Calculated properties

rev-vdW-DF2 gives the reaction Ta(NH3)Br2* → Ta(NH2)Br2* + H* on N-terminated ε-TaN(10-11) a d(N–H) at the transition state for the bond being cleaved of 1.52 Å, a modulus of the imaginary harmonic frequency of the transition structure on a rigid slab of 684 1/cm, a net charge on the adsorbate at the saddle point (Bader partitioning) of 0.06 e and a ΔZPE‡ (forward) of -0.17 eV.

rev-vdW-DF2 predicts that the transfer of one hydrogen atom from adsorbed Mo(NH2)I to the Mo/N-terminated β-Mo2N(001) surface to leave adsorbed Mo(NH)I (remark: the program warned about an electronic state) has a d(N–H) at the transition state for the bond being cleaved of 1.44 Å, a modulus of the imaginary harmonic frequency of the transition structure on a rigid slab of 1341 1/cm, a net charge on the adsorbate at the saddle point (Bader partitioning) of -0.61 e and a ΔZPE‡ (forward) of -0.21 eV.

rev-vdW-DF2 predicts that the elementary step Ti(NH3)Cl3* → Ti(NH2)Cl3* + H* at the N/Ti-terminated (100) surface of TiN has a d(N–H) at the transition state for the bond being cleaved of 1.37 Å, a modulus of the imaginary harmonic frequency of the transition structure on a rigid slab of 1426 1/cm, a net charge on the adsorbate at the saddle point (Bader partitioning) of -0.47 e and a ΔZPE‡ (forward) of -0.13 eV.

rev-vdW-DF2 gives the reaction CHNH2* → CHNH* + H* on Mo(321) a d(N–H) at the transition state for the bond being cleaved of 1.31 Å, a modulus of the imaginary harmonic frequency of the transition structure on a rigid slab of 1209 1/cm, a net charge on the adsorbate at the saddle point (Bader partitioning) of -0.86 e and a ΔZPE‡ (forward) of -0.19 eV.